HISS gives the (110) surface of MgPtPdAl (space group F-43m) (17.4 Å film) (remark: doubtful: it includes the strain energy of another functional's geometry) a surface energy of 1.23 J/m².
r2SCAN+SOC gives the (010) surface plane of monoclinic Ca3Ga2Ge4 (space group C2/m) (8.2 Å film) (remark: doubtful: it includes the strain energy of another functional's geometry) a surface energy of 0.90 J/m².
vdW-DF2 gives the (001) surface of LaTaO4 (space group I41/a) (8.6 Å film) a surface energy of 0.87 J/m².
PBEsol gives the (100) surface plane of tetragonal Hg2Zn3S4Se (space group I-4m2) (5.9 Å film) a surface energy of 0.41 J/m².
HSE06 gives the (10-10) surface of CoSn (space group P63/mmc) (10.0 Å film) (remark: doubtful: it includes the strain energy of another functional's geometry) a surface energy of 1.42 J/m².
r2SCAN predicts that the (010) surface of LiCdInSe3 (space group Cm) (4.2 Å film) has a surface energy of 0.34 J/m².
vdW-DF-cx predicts that the (110) surface of Ta3NbMo2 (space group P4/mmm) (4.5 Å film) (remark: doubtful: it includes the strain energy of another functional's geometry) has a surface energy of 3.09 J/m².
r2SCAN gives the (100) surface plane of tetragonal CoPtCu2 (space group I-4m2) (7.4 Å film) (remark: doubtful: the reference from which the result counts may be unsound) a surface energy of 1.61 J/m².
r2SCAN+D3(BJ) predicts that the (10-10) surface plane of rhombohedral silver aluminum sulfide (AgAlS2) (space group R-3m) (10.1 Å film) has a surface energy of 1.30 J/m².
PBEsol+U predicts that the (11-20) surface of SrNiF6 (space group R-3m) (10.7 Å film) has a surface energy of 0.27 J/m².
EAM (force field) gives the (110) surface plane of cubic NiCuAl2 (space group Fm-3m) (10.3 Å film) a surface energy of 1.23 J/m².
vdW-DF2 gives the (110) surface plane of tetragonal BaPdZnSb2 (space group P4/nmm) (4.8 Å film) (remark: doubtful: it includes the strain energy of another functional's geometry) a surface energy of 0.50 J/m².
HISS predicts that the (10-10) surface plane of hexagonal LuPtSn (space group P-62m) (6.4 Å film) (remark: doubtful: it includes the strain energy of another functional's geometry) has a surface energy of 1.49 J/m².
PET-OMat-S (machine-learned potential) predicts that the (100) surface of Ti3Ga (space group Pmmn) (9.2 Å film) has a surface energy of 1.66 J/m².
optB86b-vdW predicts that the (110) surface plane of tetragonal KIn2ClBr2 (space group I4/mmm) (12.9 Å film) (remark: doubtful: it includes the strain energy of another functional's geometry) has a surface energy of 0.15 J/m².
r2SCAN+SOC gives the (101) surface plane of tetragonal ZrTa5Nb4 (space group P4/mmm) (9.7 Å film) (remark: doubtful: it includes the strain energy of another functional's geometry) a surface energy of 2.40 J/m².